Simulation summary

- CuPt-ordered Ga2PAs in R3m: PBEsol E_f -0.34 eV per atom
- Rb2MnFeF8 in P2_1/c: PBE+U E_f -2.90 eV per atom
- ordered Mg0.2Cd0.2Hg0.6Te in Imm2: LDA E_f -0.28 eV per atom
- WZrS4, isolated sheet: LDA (remark: doubtful: it includes the strain energy of another functional's geometry) E_f -1.16 eV per atom